CdZn5S2Se4 in P3m1 | HSE06 hybrid DFT | lattice parameter a 4.014 Å | c 19.73 Å